compound  symmetry  case  method  Ni–C distance in the lowest-energy configuration found [Å]
Mo  Im-3m  interstitial C paired with Ni substituting for Mo, 108 atoms in the defect-free supercell  r²SCAN  1.83